{"formula": "γ-MnO₂H", "xc": "PBEsol", "magnetization M [μB/atom]": 0.00}
{"formula": "nickel palladium chloride (Ni₂PdCl₆)", "sg": "P2/c, #13", "xc": "PBE", "magnetization M [μB/atom]": 0.00}
{"formula": "Ba3Er2O6", "sg": "R-3c", "xc": "r²SCAN", "remark": "4f moments left out", "magnetization M [μB/atom]": 0.00}
{"formula": "SBr3Cl", "sg": "I-43m", "xc": "r2SCAN+rVV10", "magnetization M [μB/atom]": 0.00}
{"formula": "potassium iodide (K₃I₅)", "sg": "P4/mmm, #123", "xc": "r2SCAN+rVV10", "magnetization M [μB/atom]": 0.00}
{"formula": "terlinguaite (Hg₂OCl)", "xc": "PBE", "magnetization M [μB/atom]": 0.00}
{"formula": "Rb₂Ba₂Bi₃ intermetallic", "sg": "I2₁3, #199", "xc": "r²SCAN", "magnetization M [μB/atom]": 0.00}
{"formula": "strontium hafnium oxide (SrHfO₃)", "sg": "R-3c, #167", "xc": "HSE06", "magnetization M [μB/atom]": 0.00}
{"formula": "nickel cobalt aluminum selenide (Ni₂CoAlSe₄)", "sg": "P1, #1", "xc": "r²SCAN", "magnetization M [μB/atom]": 0.00}
{"formula": "thallium cobalt fluoride (Tl₃CoF₆)", "sg": "R-3m, #166", "xc": "r2SCAN+U", "magnetization M [μB/atom]": 0.00}
{"formula": "MnAc₂SiO₆", "sg": "Fm-3m, #225", "xc": "r²SCAN", "magnetization M [μB/atom]": 0.00}
{"formula": "Sc8Pt3B6", "sg": "Cmmm", "xc": "r²SCAN", "magnetization M [μB/atom]": 0.00}
{"formula": "PaPS", "sg": "I4/mmm", "xc": "r²SCAN", "magnetization M [μB/atom]": 0.00}
{"formula": "TiAuAl", "sg": "F-43m", "xc": "r²SCAN", "magnetization M [μB/atom]": 0.00}
{"formula": "PtHg₄ intermetallic", "sg": "Im-3m, #229", "xc": "PBE", "magnetization M [μB/atom]": 0.00}
{"formula": "palladium hydride (PdH)", "sg": "F-43m, #216", "xc": "PBEsol", "magnetization M [μB/atom]": 0.00}
{"formula": "cesium lead cadmium fluoride (Cs₂PbCdF₆)", "sg": "Fm-3m, #225", "xc": "PBE", "magnetization M [μB/atom]": 0.00}
{"formula": "potassium copper titanium selenide (KCuTi₂Se₄)", "sg": "R-3m, #166", "xc": "r²SCAN", "magnetization M [μB/atom]": 0.00}
{"formula": "lithium nickel iron oxide (Li₃NiFe₂O₆)", "sg": "P-1, #2", "xc": "r2SCAN+U", "magnetization M [μB/atom]": 0.00}
{"formula": "Sr₃KGeCl₃", "sg": "Pm-3m, #221", "xc": "HSEsol", "magnetization M [μB/atom]": 0.00}
{"formula": "strontium gallium tantalum oxide (Sr₂GaTaO₆)", "sg": "I4/m, #87", "xc": "r²SCAN", "magnetization M [μB/atom]": 0.00}
{"formula": "Cu2FeGeS4", "sg": "P-4m2", "xc": "r²SCAN", "magnetization M [μB/atom]": 0.00}
{"formula": "CaIBr", "sg": "I4/m, #87", "xc": "r2SCAN+rVV10", "magnetization M [μB/atom]": 0.00}
{"formula": "TcBe2", "sg": "P63/mmc", "xc": "r²SCAN", "magnetization M [μB/atom]": 0.00}
{"formula": "LaMg₂PtIn₂ intermetallic", "sg": "Cmcm, #63", "xc": "r²SCAN", "magnetization M [μB/atom]": 0.00}
{"formula": "thallium calcium fluoride (TlCaF₃)", "sg": "P4/nmm, #129", "xc": "HSE06", "magnetization M [μB/atom]": 0.00}
{"formula": "N₂O₃", "sg": "P2₁/m, #11", "xc": "r2SCAN+D4", "magnetization M [μB/atom]": 0.00}
{"formula": "Zr₂VOs₃ intermetallic", "sg": "P6₃/mmc, #194", "xc": "PBE", "magnetization M [μB/atom]": 0.00}
{"formula": "barium magnesium titanium oxide (BaMgTi₂O₆)", "sg": "R3, #146", "xc": "r²SCAN", "magnetization M [μB/atom]": 0.00}
{"formula": "SnAsPS", "sg": "Pmn2₁, #31", "xc": "r2SCAN+rVV10", "magnetization M [μB/atom]": 0.00}
{"formula": "HgCuSeI", "sg": "Pna2₁, #33", "xc": "HSE06+D3", "magnetization M [μB/atom]": 0.00}
{"formula": "barium chromium chloride (BaCrCl₄)", "sg": "I4₁/a, #88", "xc": "PBE", "magnetization M [μB/atom]": 0.00}